Simulation summary

Crystal  Symmetry  System  Functional  Total magnetic moment of the cell with one extra Se atom relative to the pristine cell [Bohr magnetons]
cubic ScHf₃N₄  Pm3̄m, #221  point defect Seᵢ  r²SCAN  0.00
orthorhombic Zr₃RuO  Cmcm, #63  point defect Seᵢ  r²SCAN  0.00